HSE predicts that Zr3TiPd2 (Amm2) has an E_f of -0.52 eV/atom.
HSE predicts that chalcopyrite BeCN2 (I-42d) (remark: doubtful) has an E_f of -0.46 eV/atom.
BEEF-vdW gives Na2AgAsTe4 (I-4) an E_f of -0.30 eV/atom.
DFT-LDA predicts that NiRuCoSc3 (No. 139) (remark: doubtful: it includes the strain energy of another functional's geometry) has an E_f of -0.51 eV/atom.